GGA-PBEsol gives Ca2PbWO6 [C2/m] a ΔE_f of -2.38 eV/atom.
r2SCAN+rVV10+SOC predicts that Pb2TiNbO6 [P4/mmm] has a mean density of states in a window of roughly ±0.2 eV centred on E_F of 0.287 states/eV per atom.